Computed values

Compound	Space group	Method	Remark	Effective mass of electrons [m_e]
Cs2Pb2I3Cl2Br	Amm2	BEEF-vdW	-	0.23
Cd1 O6 Sr2 Te1	Fm-3m	DFT-PBEsol	-	0.24
Cd3 Mg1 S2 Se2	Fmm2	DFT (LDA)	-	0.11
As4 Ca1 Mg5	P-3m1	DFT-PBEsol	-	0.35
C2 In1 O6 Rb1	R-3	r²SCAN+D3(BJ)	doubtful	0.86
Cl3 K1 Zn1	Cmc21	rVV10	-	0.46
B1 O2 S1 Y1	Cmc21	DFT-r2SCAN	-	2.30
Cd1 Cl6 K1 Tl1	P312	DFT-r2SCAN	-	0.93
Ca1 Ge1 Se1 Te1	P2/m	rev-vdW-DF2	-	0.21
Cs1 Hg1 Na1 Te2	I-4m2	DFT-PBEsol	-	0.08
K2Na2STe	P4mm	DFT-r2SCAN	-	0.29
Al1 O3 Y1	P21/m	r²SCAN+D3(BJ)	-	0.50